Calculated properties

RPBE on r2SCAN geometries run on Mo3Si (space group No. 223), Ca diffusion by exchange with a vacancy, on Mo's site, paired with a vacancy of Mo (remark: not checked against measurements; activation energies built on it missed their lab check) finished: diffusion barrier along [010] = 4.02 eV, upper-bound activation energy for migration in three dimensions = 4.21 eV, maximum saddle-point energy of the dopant-moving jumps, with the lowest dopant–vacancy pair as zero = 4.02 eV
HSE06 + one-dimensional multiphonon theory run on wurtzite ZnO, point defect Os_Zn, net spin 2 μB at charge +2 and 3 μB at charge +1, in a metastable form at charge +2 (remark: a lower electronic state was found; the spin is unsure; such values missed their lab check badly, and real capture can be far faster) finished: σp (direct multiphonon, 300 K, q = +1) = 2.8e-22 cm², σp (direct multiphonon, 150 K, q = +1) = 3.9e-24 cm², σp (direct multiphonon, 450 K, q = +1) = 3.6e-21 cm², Cp (300 K, direct multiphonon capture, defect charge q = +1 before capture) = 2.5e-15 cm³/s, apparent activation energy Eσ for hole capture at charge +1, from the cross-section near 300 K = 0.17 eV
r2SCAN-D4//ωB97X-D3(BJ) run on gas-phase abstraction Ti(CH3)2Cp2 + H → Ti(CH2)(CH3)Cp2 + H2 (remark: the same calculation in ωB97M-V missed its lab check on transition metals' reaction enthalpies) finished: enthalpy of reaction at 298 K = -43.7 kJ/mol
r2SCAN+rVV10 on rev-vdW-DF2 geometries run on bare Ta(110), ordered monolayer of the carboxylic acid C7H5F9O2 (R-COOH → RCOO* + ½ H2, R = 1H,1H,2H,2H-perfluorohexyl), 3.26 molecules per nm², 1 per cell (remark: not checked against measurements; a carboxylate has bent over, and binds through its carbon too) finished: average reaction energy per adsorbate (uncoated surface and gas as reference, negative = favourable) = -4.58 eV
HSE06 run on monoclinic ZrO2 (space group P21/c), As on O's site, on the O site with 3 Zr neighbours at a mean 2.09 Å, net spin 1 μB at charge 0 and 0 μB at charge -1 (remark: it has rearranged away from the named sites; one charge is never the lowest (negative U); the host also self-traps holes; from an extrapolated curve; such barriers missed their lab check, and real ones can be far lower) finished: classical barrier to hole trapping by the defect in charge state -1, from configuration-coordinate curves = 2.04 eV
r2SCAN run on the Σ5 (210)[001] symmetric tilt grain boundary in CsCl-type NiAl, pulled along its normal at 0 K with the lateral lattice held, 88-site bicrystal 5.7 Å across at its narrowest with boundaries 14 Å apart, 450 eV cutoff (remark: not checked against measurements; usually a few % past an instability) finished: σ_ideal (peak normal tensile stress) = 18.8 GPa
r2SCAN with HSE06 band edges run on quartz-type GeO2, point defect P_O, with chemical potentials relative to the elements of 0 eV for P and 0 eV for O (remark: an unsure finite-size correction; not checked against measurements) finished: midgap formation energy = 4.26 eV
r2SCAN+rVV10 run on a-Si3N4 surface model with 4.3 NH2 sites and 4.3 NH sites per nm², etch step (*N)2SiF2 + HF(g) → (*N)SiF3 + *NH (HF breaking the Si-N back bond, with a neighbouring group of the surface as the proton's relay; once the site has reacted with 1 HF), at the Si that starts bonded to F at 1.59, F at 1.60, N at 1.72 and N at 1.73 Å, whose 1.73 Å bond breaks, 1.16 nm² cell (remark: not checked against measurements; one patch of a glass that a learned potential made; one site of one small amorphous model; the surface is metastable, as it has a lower form) finished: pre-reaction adsorption energy (negative = favorable) = -0.83 eV, product energy relative to the separated reactants at the best site found = -1.49 eV
LC-ωPBE-D3(BJ)/SMD//B3LYP-D4 run on cleavage by F⁻ with NH4⁺ of the Si–N bond of Si(OSiH3)3–NHSiH3, a silicon oxynitride cluster, in aqueous medium, 3 further explicit waters, etchant at 1 mol/L, its parts already together, associative path (remark: this method missed its lab check; the change with temperature is unreliable; ωB97M-V's Si-N barriers are far below those from measured etch rates) finished: lg(k/s⁻¹) per bond from Eyring theory at 80 °C and c(preassociated etchant) = 1 mol/L = 3.3
optB88-vdW//rev-vdW-DF2 run on the reaction C2H4* → 2 CH2* on Al-terminated Ni2Al3(10-11) (remark: not checked against measurements) finished: ΔEr (each adsorbed species calculated separately) = -0.29 eV
ωB97M-V//r2SCAN+rVV10 run on bare anatase TiO2 (001) slab, etch step *TiF2 + HF(g) → *TiF2-F + H (on 1 F) (HF splitting its H-F bond; once the site has reacted with 2 HF), 1.28 nm² cell (remark: not checked against measurements; an adsorbed atom ends beneath the surface; other bonds change too; the surface is metastable, as it has a lower form) finished: energy change for the same dissociation on going from isolated reactants to the most stable product identified (whose bonding need not match the equation) = -0.71 eV
ωB97M-V/SMD//B3LYP-D4 run on the aqueous cleavage of the Si-Si bond of Si(SiH3)F2-SiH3 (a cluster model of silicon) by HF2⁻, 2 further explicit waters, etchant at 1 mol/L, associative path (remark: this method missed its lab check) finished: G(reactant complex) − G(separated reactants) at 25 °C = 16.1 kJ/mol, free-energy difference at 25 °C (first intermediate, an adduct, minus separated reactants) = -4.5 kJ/mol, G_rel of the second TS (Si–Si bond rupture, 25 °C, zero at the isolated reactants) = 54.2 kJ/mol, G_rel of intermediate 2 after bond scission and attachment of a new group to the center (25 °C, reference: separated reactants) = 47.3 kJ/mol, relative free energy of the product complex (PC) at 25 °C, with the sum of the isolated reactants set to zero = -145.4 kJ/mol
B3LYP-D4/C-PCM run on oxidation of the Si-Si bond in the SiH(OSiH3)(SiH3)-SiH3 cluster (a model for the native oxide of silicon) by H2O2 in the presence of NH3 in aqueous medium, 3 further explicit waters, etchant at 1 mol/L, its parts already together, multistep oxidation (remark: this method missed its lab check) finished: ΔG at 25 °C from the lower to the upper of the two points defining the ωB97M-V barrier = 51.1 kJ/mol
HSE06 run on diamond cubic Si (space group Fd-3m), Au on Si's site next to interstitial Mn, in its lowest form at each charge finished: lowest principal value of the force dipole tensor at defect charge q = 0 (positive when it dilates the crystal) = 2.1 eV, median of the three elastic dipole tensor eigenvalues for the defect with charge 0 (positive when the crystal tends to expand) = 9.3 eV, largest eigenvalue of the defect force-dipole tensor at charge 0 (positive when the defect expands the lattice) = 11.3 eV
PBE0-D3(BJ)//ωB97X-D3(BJ) run on gas-phase dissociative ionization e⁻ + Pt(vtms)(CO)2 → Pt(vtms)(CO) + CO⁺ + 2 e⁻, vtms: vinyltrimethylsilane (remark: not checked against measurements) finished: thermochemical reaction threshold ΔE(0 K) = 15.48 eV
r2SCAN+rVV10 run on unpassivated Nb(110) surface, reaction SiH4 → SiH3* + H* (dissociative adsorption), 1.23 nm² cell (remark: not checked against measurements) finished: reaction energy with the separated reactants as the zero of energy, to the product = -2.78 eV, energy of the product at the best site found, relative to the separated reactants = -3.01 eV
HSE06 on r2SCAN geometries run on amorphous In-Zn oxide (In:Zn = 2:1), O atom (bonded to 3 In and 1 Zn; 3.44 Å from the defect) at an O vacancy (charge 0; the missing O was bonded to 4 In; nearest metals In at 1.4 Å, In at 2.0 Å, In at 2.4 Å, In at 2.8 Å and Zn at 3.7 Å) (remark: such values missed their lab check; a learned potential made the glass) finished: electric quadrupole coupling constant C_Q of the O-17 nucleus = -1.87 MHz
r2SCAN+rVV10 run on amorphous SiO2 of ordinary density, built by bond switching, reaction Si-O + HBr → Si-Br + H-O of one molecule with one Si-O bond, at one 1.61 Å bond picked as typical, with the attacked Si bonded to 4 O, and the leaving O to 2 Si at an angle of 146° to the bond, in the product (remark: the glass is a bond-switching model; the attacked bond doesn't fully break) finished: net atomic charge on the attacked Si (Bader) = 3.15 e, Bader effective charge of the departing O atom = -1.45 e, partial charge (Bader) on the molecule's Br = -0.66 e, net Bader charge on the transferring H = 0.64 e
r2SCAN+rVV10 run on shorted capacitor of tetragonal (P4mm) BaTiO3 (001) on SrO-ended SrRuO3(001) and under TiN(001), 17 cation planes thick, ending in TiO2, cubic perovskite SrRuO3 and rock-salt TiN strained to fit the film, abrupt single-domain model, polarized away from the top interface, planes counted from the interface that the polarization points away from (remark: not checked against measurements; the top electrode is strained by up to 6.1%) finished: LDOS at EF (cation plane 1) = 0.19 per eV per cation, LDOS at EF (cation plane 2) = 0.0021 per eV per cation, LDOS at EF (cation plane 3) = 0.012 per eV per cation, LDOS at EF (cation plane 4) = 0.00016 per eV per cation, LDOS at EF (cation plane 5) = 0.0019 per eV per cation, LDOS at EF (cation plane 6) = 2.3e-05 per eV per cation
r2SCAN+rVV10 run on polar orthorhombic HfO2 (space group 29) with cation-site Sc at 6.25% and compensating O vacancies on 1.56% of the O sublattice, (001) film at +2% biaxial strain, one quasi-random Hf30Sc2O63 cell, lowest unconstrained path found for polarization reversal in 32 formula units finished: volume per cation at the transition state = 34.28 Å3, calculated band gap (at the transition state) = 4.1 eV
r2SCAN on r2SCAN+rVV10 geometries run on HfO2(-111) (monoclinic, fluorinated, F coverage 18.3 nm⁻²), surface F atom (bonded to 2 Hf; 0.2 Å below the adsorbate-free surface's top heavy atom) beside intact adsorbed ZrCp(NMe2)3, coverage 0.76 per nm² (remark: the surface is metastable, as it has a lower form; partly dissociated, with a bond stretched by over 18%; a bond of the surface opens) finished: initial-state Bader charge of F (no core hole) = -0.75 e, Bader charge on F in the core-hole state, including the charge of the hole = -0.01 e
r2SCAN run on CrSi2 (space group No. 180), cleavage along the (0001) plane, C40 structure, cut between atomic planes 2.10 Å apart, with Cr and Si outermost on both sides (remark: on a k-mesh that may miss the band edges) finished: calculated band gap at a rigid opening of 1.4 Å = 0.00 eV, calculated band gap at a rigid opening of 1.9 Å = 0.00 eV, calculated band gap at a rigid opening of 2.6 Å = 0.00 eV, calculated band gap at a rigid opening of 3.6 Å = 0.00 eV
optB86b-vdW on r2SCAN geometries run on WC (space group No. 187), point defect Pd_W, rich limits set by the pure elements or spontaneous vacancies, ignoring other compounds (remark: not checked against measurements) finished: Pd impurity formation energy in the W-rich limit, referenced to bulk Pd = 3.63 eV, Pd impurity formation energy in the C-rich limit, referenced to bulk Pd = 3.14 eV
TASK on r2SCAN geometries run on arsenic-doped Si3Ge (P-4m2) containing 3.8×10²⁰ cm⁻³ of substitutional As_Si (1.04% of that sublattice), ordered alloy, periodic array of neutral dopants, site beside 2 Si and 2 Ge, at the undoped r2SCAN lattice, site symmetry mm2, no spin-orbit coupling (remark: not checked against measurements; another form is close in energy, and other methods may prefer it) finished: energy of the conduction valley at 0.33 of the way from Γ to Z relative to the band edge in the undoped host = 0.254 eV, Δ energy of the conduction valley 0.33 of the way from Γ to Z above the CBM, doped vs. undoped = -0.004 eV